Computed values

* Ag₃NbSe₂Te₂ [Fmm2], keeping the K₃NbSe₂Te₂ lattice: r2SCAN harmonic mean of the directional hole effective masses 0.728 m_e
* Ti₂FeN [P6₃/mmc]: TM magnetic moment per atom 0.23 μB per atom